| crystal | symmetry | system | method | remark | result |
|---|---|---|---|---|---|
| In-Zn-O in the amorphous phase (In:Zn at. ratio 1:2) | - | In atom (bonded to 5 O at 2.11 to 2.17 Å), melt-quench model no. 3, without defects | r2SCAN with semicore states | such values missed their lab check, which had only other elements; a learned potential made the glass | quadrupole coupling C_Q of ¹¹⁵In 248 MHz |
| SrO-terminated, hydroxylated and reconstructed tetragonal SrTiO₃(001) surface with two-Sr-bridging OH and lattice OH, after exchanging 3.3 OH per nm² for Cl | - | 1.21 nm^2 surface supercell | r2SCAN+rVV10 | - | number of broken back bonds in the cell 0 |
| hydroxylated m-HfO₂(001) surface at a bridging OH coverage of 7.6 nm⁻² | - | band of the O-H stretch of hydrogen-bonded OH bonded to two Hf (the lower in wavenumber of 2 such; one mode per cell) at the reacting site after the step O-H* + MoO2Cl2 → O-MoO2Cl* + HCl, supercell cross-section 1.1 nm² | DFT (PBEsol) | the product may have lower forms | mean length of the stretching bonds 1.034 Å |
| In-Ga-O in the amorphous phase (In:Ga at. ratio 3:1) | - | In atom (with a share of the trapped electrons; neighbours O at 2.19, 2.24, 2.27, 2.58 and 2.64 Å; nearest metal In at 3.08 Å; 1.48 Å from the defect) at an O vacancy (charge 0; the missing O was bonded to 3 In and 1 Ga; nearest metals In at 1.5 Å, In at 2.4 Å, Ga at 2.5 Å, In at 2.6 Å and In at 2.8 Å) | LAK ΔSCF on r2SCAN geometries | not checked against measurements; a learned potential made the glass; it may ionize in a larger cell; includes a lasting rearrangement of the glass | core-level In 3d binding-energy shift (relative to its element's mean in the defect-free film) -0.57 eV |
| inward N diffusion at stepped Rh(211) | - | initial state: most stable surface site, final state: most stable subsurface site down to 2.15 Å, moving atom: the most weakly adsorbed of 4 N per cell (5.6 nm⁻²), others remain adsorbed | BEEF-vdW + harmonic transition-state theory on rescaled rev-vdW-DF2 geometries and vibrations | not checked against measurements; metastable, as a structure with two adatoms bonded lies lower | log10 of the rate constant in s⁻¹ (200 °C) 3.1; log10 of the rate constant in s⁻¹ (300 °C) 4.7; log10 of the rate constant in s⁻¹ (400 °C) 5.9 |
| monoclinic ZrO₂ | P2₁/c, monoclinic | pair made of Sr replacing Zr and a missing O atom, charge -1, spin 1/2, on the O site with 3 Zr at a mean 2.09 Å, about C1 symmetry, nucleus: Zr with 6 O at 2.00 to 2.28 Å, 3.59 Å from the atom with the most spin | PBEsol on HSE06 geometries | - | net spin on the atom (in its Voronoi cell) 0.228 electrons |
| zinc-blende ZnSe | - | pair made of Li replacing Zn and a missing Se atom, charge +1, atom: Li with 3 Se at 2.42 Å, part of the defect | HSE06 ΔSCF on r2SCAN geometries | such values missed their lab check, which had only other elements | core-level Li 1s binding-energy shift (relative to Li on Zn's site at charge -1) 1.42 eV |
| hexagonal InN (P63mc) in which Ge substitutes for 1.39% of the In (dopant concentration 4.5×10²⁰ cm⁻³) | - | periodically repeated neutral dopants, lattice constants fixed at the undoped r2SCAN values, no SOC | TASK on r2SCAN geometries | the same calculation in HSE06 missed its lab check | calculated change in the band gap (undoped host with as many electrons in jellium) -0.024 eV; rise of the absorption edge (undoped host with as many electrons in jellium) 1.263 eV; optical effective mass (undoped host with as many electrons in jellium) 0.307 m_e; unscreened plasma energy (undoped host with as many electrons in jellium) 1.41 eV |
| Ga-Zn-O in the amorphous phase (Ga:Zn at. ratio 1:1) | - | O atom (bonded to 2 Ga and 1 Zn; 3.67 Å from the defect) at an O vacancy (charge +2; the missing O was bonded to 2 Ga and 1 Zn; nearest metals Zn at 2.0 Å, Ga at 2.2 Å, Ga at 2.9 Å, Zn at 3.3 Å and Ga at 3.5 Å) | DFT (r2SCAN) | such values missed their lab check; a learned potential made the glass | quadrupole coupling C_Q of ¹⁷O -4.86 MHz; field-gradient asymmetry η 0.64 |
| interstitial H in the near-interface region of the SiO₂/GaN(11̄00) system | - | on the a-SiO₂ side, 0.1 Å from interface 1, bonds: 1 O at charge +1, 1 Si at charge -1 | hybrid DFT (HSE06) | one site in one model; its depth differs with its charge | net spin moment (charge state +1) 0.00 μB; length of the H atom's shortest bond, to O (charge state +1) 1.007 Å; intrinsic atomic orbital (IAO) charge of the H atom (charge state +1) 0.41 e |
| GaSb | F4̄3m, cubic | (111)[1̄1̄2] shear loading, all other σ_ij = 0 | DFT (r2SCAN) | - | shortest Ga-Sb distance (among the unstrained crystal's neighbours, at the highest stress) 2.61 Å; longest Ga-Sb distance (among the unstrained crystal's neighbours, at the highest stress) 2.79 Å |
| reactant complex (RC) for the ligand-exchange reaction SiH₃N(CH₃)₂ + TiCl₄ → SiH₂ClN(CH₃)₂ + TiHCl₃ in the gas phase | - | multiplicity: singlet | PBE0-D3(BJ)//ωB97X-D3(BJ) | not checked against measurements | enthalpy at 298 K relative to the separated reactants -43.7 kJ/mol |
| a single Zn adatom at a close-packed step of Al(100) | - | - | transition-state theory on PBEsol with r2SCAN+rVV10's prefactor | the same calculation in r2SCAN+rVV10 missed its lab check on barriers | rate per path of hopping along the step's foot (25 °C) 2.5e+06 s⁻¹; rate per path of hopping along the step's foot (100 °C) 4.5e+07 s⁻¹; rate per path of hopping along the step's foot (250 °C) 1.2e+09 s⁻¹; rate per path of hopping along the step's foot (400 °C) 7.7e+09 s⁻¹ |
| Ti₂AlC | P6₃/mmc, hexagonal | Ar hopping between interstitial positions, on the way Ar takes a site of Al and pushes that atom out, in the fastest direction, within the (001) plane, under 1 bar of Ar, as if the solution stayed dilute and no compound formed | r2SCAN + harmonic transition-state theory | not checked against measurements; one hop wasn't confirmed by a DFT saddle, so a barrier may be higher; a lower path may have been missed | log10 of the permeability in atoms/(m s) (100 °C) -71.7; log10 of the permeability in atoms/(m s) (400 °C) -32.9; log10 of the permeability in atoms/(m s) (800 °C) -14.8 |
| Nb₃Al | Pm3̄n, cubic | - | PBEsol on rescaled r2SCAN geometries | not checked against measurements | bulk ballistic conductance per area at 300 K (along [110]) 0.994 ×10¹⁵ S/m² |
| Ga₇AlAs₈ | F4̄3m, cubic | Nb replacing Al, ordered alloy | DFT (r2SCAN) | the spin is unsure | unpaired electrons (charge +2) 0.0; unpaired electrons (charge +1) 1; unpaired electrons (charge 0) 2; local moment on the Nb atom (charge +1, in its PAW sphere) 0.73 μB; local moment on the Nb atom (charge 0, in its PAW sphere) 1.31 μB |
| the reaction CH3CH2OH* → CH3CHOH* + H* on Ru(0001) precovered with 1.3 cod per nm² | - | 1.59 nm² cell, cod: 1,5-cyclooctadiene | RPBE//rev-vdW-DF2 | any barrier to entering the layer is left out | energy of the transition state relative to the gas-phase reactant 1.11 eV |
| pristine GaN (101̄0) facet | - | surface Ga atom (bonded to 3 N, and to F of the adsorbate; 0.1 Å below the adsorbate-free surface's top heavy atom; Ga-N 1.89 to 1.94 Å, Ga-adsorbate F 1.92 Å) beside intact adsorbed SiF4, coverage 1.01 × 10¹⁴ cm⁻² | HSE06 ΔSCF on r2SCAN+rVV10 geometries | its lab check passed, but had no case like this; partly dissociated, with a bond stretched by over 18% | core-level Ga 2p3/2 binding-energy shift (relative to the substrate's own line) 1.21 eV |
| interstitial H in amorphous In-Hf oxide (In:Hf = 5:1) | - | 155-atom sample no. 1 | HISS + transition-state theory with r2SCAN prefactors | a learned potential made the glass; the activation energy is too high, to judge by measurements on In-Ga-Zn oxides | activation energy of the defect's diffusivity (charge +1, 100 to 400 °C) 1.40 eV; log10 of the diffusivity's Arrhenius prefactor in cm²/s (charge +1, 100 to 400 °C) -1.0 |
| aqueous HF cleaving the Si-Si bond of SiH₂(NH₂)-SiH₃ (silicon-rich nitride, cluster model) | - | 1 M etchant, 3 more waters treated explicitly, associative channel | DLPNO-CCSD(T)/CBS//B3LYP-D4 plus ωB97M-V/SMD solvation | this method missed its lab check | Gibbs energy of the reactant complex relative to the separated reactants (25 °C) 13.4 kJ/mol; Gibbs energy of the first transition state relative to the separated reactants (Si-F forms, 25 °C) 23.1 kJ/mol; Gibbs energy of the first intermediate relative to the separated reactants (adduct, 25 °C) -38.8 kJ/mol; Gibbs energy of the second intermediate relative to the separated reactants (adduct, 25 °C) 14.8 kJ/mol; Gibbs energy of the third transition state relative to the separated reactants (Si-Si breaks, 25 °C) 54.5 kJ/mol; Gibbs energy of the third intermediate relative to the separated reactants (with the bond broken and a new group on the center, 25 °C) 36.7 kJ/mol |
| third transition state in the aqueous cleavage of the Si-Si bond of SiH3-SiH3 (a cluster model of silicon) by OH⁻ | - | 4 further explicit waters, etchant at 1 mol/L, associative path; at this point: H transfer | B3LYP-D4/C-PCM | - | Si-Si distance (bond to the leaving group) 4.136 Å; magnitude of the imaginary frequency 756 cm-1 |
| SH/H-terminated Ge(100)-(2×1) (one of each per dimer, all SH on the same side of the dimer row) | - | band of the torsion of CH3 bonded to N (mixed with the skeletal bend at Hf bonded to three N and S; 2 modes per cell) at the reacting site after the step S-H* + Hf(NMe2)4 → S-Hf(NMe2)3* + HNMe2, supercell cross-section 1.3 nm² | rev-vdW-DF2 | the product may have lower forms | harmonic wavenumber (intensity-weighted mean) 299 cm-1 |
| θ-Al₂O₃ | - | pair made of N replacing O and a missing Al atom, charge +1, spin 1/2, on the Al site with 4 O at a mean 1.77 Å and the O site with 3 Al at a mean 1.83 Å, about C1 symmetry, nucleus: Al with 6 O at 1.83 to 2.07 Å, 3.12 Å from the atom with the most spin | PBEsol on HSE06 geometries | the isotropic part lacks core polarization | isotropic ²⁷Al hyperfine coupling a 23.8 MHz; axial ²⁷Al hyperfine coupling b (A∥ = a + 2b) 2.74 MHz |
| adsorbate-free Ta(110) | - | surface Ta atom (bonded to 10 Ta, and to 2 C and Pt of the adsorbate; 0.1 Å above the adsorbate-free surface's top heavy atom; one of 2 alike) beside reacted Pt(MeCp)Me3 (split into C8H13Pt (on Ta) and CH3 (on Ta)), coverage 0.81 × 10¹⁴ cm⁻² | RPBE ΔSCF on r2SCAN+rVV10 geometries | its lab check passed, but had no case like this; other products may be lower | core-level Ta 4f7/2 binding energy (from the Fermi level, calibrated to one measured line) 22.14 eV; core-level Ta 4f7/2 binding-energy shift (relative to the substrate's own line) 0.58 eV |
| SiH2Cl2 adsorbed on Ni-terminated δ-Ni2Si(100) (axes b < a < c) precovered with 22.9 Ni per nm² | - | cell cross-section 1.05 nm^2 | r2SCAN+rVV10//rev-vdW-DF2 | the same calculation in rev-vdW-DF2 missed its lab check on clean surfaces; may include the slab's own magnetism; an adsorbed state may be short-lived; it may split as it lands | adsorption energy (negative if bound) -1.13 eV |
| bare RuO2(110) | - | ordered monolayer of the carboxylic acid C9H18O2 (R-COOH → RCOO* + H*, R = octyl, H* on a surface anion), 5.1 molecules per nm², 2 per cell | optB88-vdW on rev-vdW-DF2 geometries | this kind of calculation missed its lab check; r2SCAN+rVV10's magnetism here may be an artefact; such changes were mostly too negative; noisy by about 0.05 eV; not every molecule is bonded to the surface; protons moved, so the layer isn't quite the equation's product; without spin, though the layer may be magnetic | change in work function on coating -1.27 eV |
| SiO₂(101) surface (α-cristobalite) bearing 4.9 OH/nm² as single silanols | - | reaction O-Co(iPr-amd)* + NH3 → O-Co(NH2)* + HiPr-amd (co-reactant's ligand exchange; following O-H* + Co(iPr-amd)2 → O-Co(iPr-amd)* + HiPr-amd; the grafted Co is bonded to one O and one OH of the surface; iPr-amd = N,N'-diisopropylacetamidinato), periodic surface cell, 1.63 nm² | RPBE//r2SCAN+rVV10 | not checked against measurements; the reference surface isn't in its lowest form; the reference surface relaxed to a lower form | adsorption energy before reaction (negative if bound) -0.51 eV; reaction energy (from the separated reactants to the separated products) 0.13 eV; reaction energy (from the separated reactants to the separated products, at the best site found) 0.11 eV; reaction energy (from the separated reactants to the adsorbed products, before desorption) -0.05 eV; desorption energy of the gaseous product 0.18 eV |
| gaseous BaC18H38N8 in the saturated vapor over solid Ba2(C9H19N4)4 (C9H19N4 has SMILES CC(=CC(C)=NN(C)C)[N-]N(C)C) | - | molecular crystal, space group P1̄, Z = 1 in the primitive cell | r2SCAN+rVV10//rev-vdW-DF2 | the same calculation in rev-vdW-DF2 missed its lab check on differences between like compounds; melting and decomposition are ignored; a very soft mode may overstate the entropy and pressure | mole fraction (at the temperature where the vapor pressure is 1 Torr) 1 |
| cyclo[C(CHCH₃)CHCHCHCH]* → cyclo[C(CHCH₂)CHCHCHCH]* + H* on the Al-terminated (101̄1) surface of Ni₂Al₃ | - | - | rev-vdW-DF2 | not checked against measurements | reaction energy (each species adsorbed separately) -0.14 eV |
| N-for-O substitution in amorphous In-Zn oxide with 5 In to every 1 Zn | - | at an O site with original In–O bond lengths of 2.05, 2.09 and 2.09 Å, E_F at the CBM, referenced to ½N₂ and ½O₂ | HSE06 (relaxed in HSE06) | a learned potential made the glass; not checked against measurements, and a related check on crystals missed; one site in one model; may include the glass's own relaxation | formation energy (charge 0) 4.59 eV |
| Ga-Zn-O in the amorphous phase (Ga:Zn at. ratio 1:2) | - | H atom (neighbours Zn at 1.67 Å (which has 3 O), Zn at 1.76 Å (3 O); nearest O at 2.72 and 2.75 Å) at interstitial H (charge -1; as H on metal; nearest metals Zn at 1.7 Å, Zn at 1.8 Å, Zn at 2.7 Å, Zn at 3.0 Å and Zn at 3.3 Å) | LAK on r2SCAN geometries | such values missed their lab check, which had only other elements; a learned potential made the glass; usually not the lowest form at this charge; includes a lasting rearrangement of the glass | quadrupole coupling C_Q of ²H 0.073 MHz; field-gradient asymmetry η 0.10 |
| H-terminated Si(001)-(2×1) apart from the reaction site, with one subsurface P atom directly below the reaction site | - | reaction SiH2Cl2(g) → SiH2Cl* + Cl* (dissociative adsorption) at the two atoms of one dimer (bare Si and bare Si), periodic surface cell, 2.36 nm² | transition-state theory on r2SCAN+rVV10 | this method missed its lab check on barriers; a lower path may exist | log10 of the rate constant of crossing the barrier in s⁻¹ (from the adsorbed state, 1000 °C) 10.8 |